| Formula | Symmetry | System | Theory | Remark | Result |
|---|---|---|---|---|---|
| hydroxylated m-HfO2(-111) slab with 2.3 singly coordinated and 2.3 bridge-bonded OH groups per nm² of surface | - | surface O atom (bonded to Hf, and to Si of the adsorbate; accepting an H bond from O; level with the adsorbate-free surface's top heavy atom) beside the adsorbed product of the step O-H* + Si2Cl6 → O-Si(SiCl3)Cl2* + HCl (SiCl3 = trichlorosilyl), adsorbed at an areal density of 0.76/nm² | r²SCAN ΔSCF on r²SCAN+rVV10 geometries | its lab check passed, but had no case like this; the product may have lower forms | O 1s core-level binding energy (CLBE, from the surface's pre-adsorption vacuum level, aligned to one measured peak) 535.22 eV; E_B(O 1s) − E_B(substrate O 1s) 0.02 eV; initial-state O 1s chemical shift referenced to the substrate signal -0.38 eV; O 1s core-level shift from the substrate line (final-state part only) 0.40 eV |
| amorphous oxide of In and Zn in the atomic ratio 1:1 | - | Zn atom (bonded to 5 O; 3.86 Å from the defect) at interstitial H (charge -1; as H on metal; nearest metals Zn at 1.7 Å, Zn at 1.8 Å, In at 2.2 Å, Zn at 3.3 Å and Zn at 3.3 Å) | r²SCAN | not checked against measurements; a learned potential made the glass; usually not the lowest form at this charge; includes a lasting rearrangement of the glass; without the cell's charged background, about 0.2 eV higher per unit of positive charge; with the core hole its sign may differ | initial-state Zn 1s core-level shift (CLS) from the mean Zn binding energy in the defect-free film -0.40 eV; initial-state zinc 1s core-electron binding energy minus that of the same atom without the defect -0.02 eV |
| Cl-transfer step from adsorbed SiCl4 to the W(110) surface, SiCl4* → SiCl3* + Cl* | - | - | r²SCAN+rVV10//rev-vdW-DF2 | not checked against measurements | ΔE_r (each adsorbed species calculated separately) -2.82 eV |
| the gas-phase dissociative ionization e⁻ + PMe2(NHMe) → PMe(NHMe)⁺ + CH3 + 2 e⁻ | - | - | PBE0-D3(BJ)//ωB97X-D3(BJ) | not checked against measurements | thermodynamic threshold (T = 0 K) 9.35 eV |
| alpha-GaN | - | Na atom occupying a Ga lattice site, charge 0, spin 1, about Cs symmetry, nucleus: Ga with 4 N at 1.93 to 1.94 Å, 1.94 Å from the atom with the most spin, mean of 2 alike, the higher in isotropic coupling's size of 2 such | DD-PBE0 on HSE06 geometries | - | ⁶⁹Ga quadrupolar coupling constant C_Q 13.7 MHz; N↑ − N↓ in the atom's Voronoi cell -0.006 electrons |
| atomic F adsorbed on AlN(10-10), with one F on each top Al and one H on each top N | - | areal density of adsorbates: 1.08 nm⁻² | r²SCAN+rVV10 | a bond of the surface opens | E_def,surf 4.46 eV; interaction energy of the strained adsorbate and surface in the distortion/interaction analysis -6.36 eV; nonlocal dispersion contribution to the adsorption energy -0.09 eV; ΔE_ZPE on adsorption 0.07 eV; top harmonic vibrational wavenumber of the adsorbate 725 cm-1 |
| beta-Ga2O3 | - | complex of a native O interstitial and a native O interstitial, charge -1, spin 1/2, about Ci symmetry, nucleus: Ga with 6 O at 1.94 to 2.11 Å, 4.26 Å from the atom with the most spin, mean of 2 alike | DD-PBE0 on HSE06 geometries | this charge is never the stable one | ⁶⁹Ga quadrupolar coupling constant C_Q -14.2 MHz; N↑ − N↓ in the atom's Voronoi cell 0.002 electrons |
| amorphous Ta2O5 surface with an OH density of 4.7 nm⁻² | - | reaction O-H* + MoO2Cl2 → O-MoO2Cl* + HCl at a full inhibitor layer of butanethiol (bound by BuSH + OH* → C4H9S* + H2O; 3.1 per nm²), less one molecule per cell,, slab cell with a surface area of 1.27 nm² | HSE06-D3(BJ)//r²SCAN+rVV10 | not checked against measurements; one patch of a glass that a learned potential made; the slab has a lower form | energy change of reaction from isolated reactants to adsorbed products -0.80 eV |
| amorphous oxide of Ga and Zn in the atomic ratio 1:1 | - | O atom (bonded to 1 Ga and 3 Zn; 3.34 Å from the defect) at interstitial H (charge -1; as H on metal; nearest metals Zn at 1.7 Å, Zn at 1.9 Å, Ga at 2.4 Å, Ga at 3.2 Å and Zn at 3.3 Å) | r²SCAN | such values missed their lab check; a learned potential made the glass; usually not the lowest form at this charge | NQCC C_Q for ¹⁷O 4.06 MHz; EFG asymmetry parameter η 0.63 |
| Zr5Sb3P | P63/mcm | r2SCAN structure | LAK + Boltzmann transport with a constant mean free path | the same calculation in r2SCAN missed its lab check | ordinary low-field Hall coefficient R_H for B ∥ a at 295 K (negative for electrons) -2.60 ×10⁻¹⁰ m³/C; low-field ordinary Hall coefficient R_H at 295 K for B ∥ c -10.1 ×10⁻¹⁰ m³/C; orientationally averaged weak-field ordinary Hall coefficient at 295 K -5.08 ×10⁻¹⁰ m³/C |
| isolated neutral Cu–Br diatomic system | - | lowest state found, referenced to the free atoms | scalar-relativistic PBE0 | not checked against measurements | energy relative to the separated atoms at R = 0.6 Å 897.1 eV; energy relative to the separated atoms at R = 0.7 Å 524.4 eV; energy relative to the separated atoms at R = 0.8 Å 294.9 eV; energy relative to the separated atoms at R = 0.9 Å 169.1 eV; energy relative to the separated atoms at R = 1 Å 100.3 eV; energy relative to the separated atoms at R = 1.1 Å 60.88 eV |
| amorphous InGaZnO4 | - | O atom (bonded to 1 In and 2 Ga at 1.82 to 2.16 Å), defect-free, quenched sample 7 | r²SCAN | such values missed their lab check; a learned potential made the glass | NQCC C_Q for ¹⁷O 5.16 MHz; EFG asymmetry parameter η 0.38 |
| O vacancy close to the interface between Al2O3 and 4H-SiC(0001) | - | 0.5 Å into the amorphous Al2O3 from interface 2, the C face, (000-1), of 4H-SiC against Al2O3, at a site bonded to 1 Al + 1 C | HISS | one site in one model; shallow levels aren't counted | stable charge state q at E_F = E_V (4H-SiC) 1 e; equilibrium charge state at E_F = E_C in 4H-SiC -2 e |
| fluorinated bixbyite In2O3(111), with 3.4 F per nm² | - | ligand transfer F* + SiHCl(CH3)2 → Cl* + SiHF(CH3)2, which hands Cl to a top In atom (originally bonded to 3 O and 3 F), 1.78 nm² cell | r²SCAN+rVV10 | - | r(Cl-In) at the TS, bond formed 3.97 Å; r(Si-F) at the TS, bond formed 1.97 Å; interatomic Si-Cl distance in the activated complex (bond cleaved by the reaction) 2.37 Å; interatomic F-In distance in the activated complex (bond cleaved by the reaction) 2.29 Å; ω_imag at the TS, lower bound on its absolute value 170 cm-1 |
| the reaction CH2CC(O)CHCCC* → CHCC(O)CHCCC* + H* on Ir(211) | - | - | harmonic transition-state theory on r²SCAN+rVV10//rev-vdW-DF2 | the same calculation in rev-vdW-DF2 missed its lab check on barriers | 200 °C forward rate constant, log10(k/s⁻¹) 5.6; 300 °C forward rate constant, log10(k/s⁻¹) 7.0; 400 °C forward rate constant, log10(k/s⁻¹) 7.9; log10 of the site-normalized backward rate constant in s⁻¹ at unit coverages, 300 °C 3.7 |
| 3-atom Rh cluster on TiN(111), with a full layer of O in the places of the next N, and H on one O in three | - | lowest-energy structure found, unreacted with the surface | RPBE | the same calculation in r2SCAN+rVV10 missed its lab check; rests on an intact structure that is metastable against reacting with the surface; an idealized termination | E_b = [n E_adatom/slab − E_cluster/slab − (n − 1) E_slab]/n 1.16 eV; energy required to detach a single atom from the cluster onto the bare surface as an isolated adatom 2.27 eV; energy per atom above the bulk-metal reference 2.72 eV; mean adsorption energy per atom relative to free atoms (positive = exothermic) 2.27 eV |
| cluster of 4 Bi atoms on Ru(0001) | - | most stable of the structures adsorbed flat | r²SCAN+rVV10 | - | smallest Bi-Bi separation within the cluster 3.39 Å; nearest-neighbor distance to a surface Ru atom 2.68 Å; net atomic charge summed over the cluster, Bader method 0.75 e; net spin magnetisation of the cluster by Hirshfeld partitioning 0.0 Bohr magnetons; cluster–support adhesion energy, E_adh (gas-phase cluster fixed in the adsorbed geometry as reference, positive for binding) 14.04 eV |
| outward diffusion of O at the Ni-terminated δ-Ni2Si(100) surface | - | axes b < a < c, the most weakly bound atom of an adsorbed layer of 5.7 O atoms/nm² (3 per cell), with the others left on the surface, from its most stable site 2.15 to 4.3 Å deep to that up to 2.15 Å deep | RPBE on rescaled rev-vdW-DF2 geometries | not checked against measurements; a whole plane shifted sideways, so it may depend on the slab's size | overall barrier height excluding zero-point energy 1.06 eV |
| aqueous cleavage of the Ge-Si bond of Ge(OSiH3)2(SiH3)-SiH3 (a cluster model of SiGe under its native oxide) by water | - | 3 additional explicit water molecules, pure water, direct pathway without an adduct | ωB97M-V/SMD//B3LYP-D4 | this method missed its lab check; in ωB97M-V/SMD it lies below a neighboring minimum, so is no barrier from that side | ΔG‡ of TS2 (2 H transfers) measured from the separated reactants at 25 °C 152.7 kJ/mol |
| low-cristobalite SiO2 (101) facet terminated by single silanols at 4.9/nm² | - | surface O atom (bonded to Si, and to Si of the adsorbate; level with the adsorbate-free surface's top heavy atom) beside the adsorbed product of the step O-SiMe2(NMe2)* + N2H4 → O-SiMe2(NHNH2)* + HNMe2 (earlier: SiMe2(NMe2)2 binds at O-H and loses NMe2 as HNMe2), adsorbed at an areal density of 0.61/nm² | HSE06 ΔSCF on r²SCAN+rVV10 geometries | its lab check passed, but had no case like this; the product may have lower forms | O 1s core-level binding energy (CLBE, from the surface's pre-adsorption vacuum level, aligned to one measured peak) 537.50 eV; E_B(O 1s) − E_B(substrate O 1s) -0.45 eV |
| Si(100)-(2×1), with one H on each dimer atom | - | reaction Si-H* + MoCl5 → Si-Cl* + MoHCl4 at a full inhibitor layer of butylphosphonic acid (bound by BuPO3H2 + H* → PC4H10O3* + H2; 5.1 per nm²), less one molecule per cell,, 1.18 nm² cell, gas at 10 Pa | transition-state theory on r²SCAN+rVV10 | not checked against measurements; a structure isn't fully relaxed; from a constrained structure, not a true saddle; with estimated vibrations | log10(A / s⁻¹) for the reaction from the adsorbed state at 400 °C 12.4; common logarithm of the forward reaction rate coefficient (per second, from the adsorbed state) at 400 °C -2.7 |
| bare Co(0001) | - | reacted SiH3(NiPr2) (split into C6H15NSi (on Co) and 2 × H (on Co)), coverage 1.19 per nm² | r²SCAN on r²SCAN+rVV10 geometries | other products may be lower | work function (WF) of the surface with the adsorbed species 3.70 eV |
| reaction Ti(C6H6)* → Ti* + C6H6* on Si-terminated C54-TiSi2(111) | - | - | optB88-vdW//rev-vdW-DF2 | this method puts whole depositions too far uphill | ΔE_r (each adsorbed species calculated separately) 1.38 eV |
| β-Si3N4(0001) with 6.0 NH2 and 6.0 NH per nm² | - | I atom (in HfI3; bonded to Hf; accepting an H bond from N; one of 3 alike) of the adsorbed product of the step N-H* + HfI4 → N-HfI3* + HI, coverage 0.67 per nm² | r²SCAN ΔSCF on r²SCAN+rVV10 geometries | its lab check passed, but had no case like this; the product may have lower forms | I 3d5/2 core-level binding energy (CLBE, from the surface's pre-adsorption vacuum level, aligned to one measured peak) 622.40 eV |